Computed values

r2SCAN+rVV10 run on CaGa2Te4 (I422, tetragonal) finished: CBM effective mass = 0.21 m_e
r2SCAN meta-GGA run on Ti2MoNi9 (P4/mmm) finished: Re(ε) at 633 nm = 8.9, Im(ε) at 633 nm = 51
r2SCAN meta-GGA run on Ba2Au4Zn3Al (P-4m2, tetragonal) finished: average Bader volume per Ba atom = 25.6 Å^3, average Bader volume per Au atom = 28.9 Å^3, average Bader volume per Zn atom = 16.0 Å^3, average Bader volume per Al atom = 11.9 Å^3
r2SCAN meta-GGA run on Sc4RuIr3 (I4/mmm, tetragonal) finished: density of electronic states at εF = 0.29 per eV per atom
r2SCAN+rVV10 run on TlGaI4 (P21/c, monoclinic) finished: electron DOS mass mde = 2.7 m_e, NC (300 K) = 1.1e+20 cm⁻³, ΔE to next CB = 0.05 eV, hole eff. mass = 2.9 m_e, density-of-states mass md* for holes = 3.9 m_e, hole effective density of states (Nv) at room temperature = 1.9e+20 cm⁻³
r2SCAN meta-GGA run on Eu3Pd2 (R-3) finished: partial DOS of Eu 5d states at EF per eV and Eu atom = 0.57, partial DOS of Eu 4f states at EF per eV and Eu atom = 0.40, partial DOS of Pd 4d states at EF per eV and Pd atom = 0.12
r2SCAN+rVV10 run on Tl2ReBr6 (Fm-3m, cubic) finished: absolute local spin moment on Re including SOC = 1.88 μB
r2SCAN+rVV10 run on Ba2PdAgSb2 (P-6m2, hexagonal) (remark: metallic, and in good metals electrons carry most of the heat) finished: bulk-to-shear modulus ratio = 2.02, longitudinal speed of sound = 3.61 km s⁻¹, S-wave velocity VS = 1.97 km s⁻¹, average sound velocity = 2.20 km s⁻¹, Debye temperature = 210 K, minimum lattice thermal conductivity = 0.43 W/m·K